DFT results

- Pt₁₀Zn₃Sn₃ in Amm2, +2.4% biaxial strain in the (100) plane, other dimensions held: DFT (PBEsol) (remark: doubtful: the average over energy may be far from the value at the Fermi level itself, and can even change the other way) density of states within about 0.4 eV of the Fermi level 0.326 states/eV per atom
- Hf₄Sn₂CN in P3̄m1: PET-OMat-S (machine-learned potential) elastic constant C44 94.85 GPa